Q: What does DFT (r2SCAN) give for C6H16Al2Cl4N2 (P-1) (uniaxially strained by +1% along [010])?
A: The calculated E_gap is 6.1 eV.

Q: What does hybrid DFT (HSE06) give for ordered La4PtSeTe0.5S1.5 (C2/m) ((100) biaxial strain, ε_∥ = -2.25%, ε_⊥ = 0)?
A: The calculated E_gap is 0.0 eV.

Task: estimate the DFT (r2SCAN) result for K3 Mo1 Te4 (I-43m).
Answer: atomic volume 38 Å^3/atom

Q: What does hybrid DFT (HSE06) give for Mg3 Pt3 Zn2 (Immm)?
A: The calculated E_gap is 0.0 eV.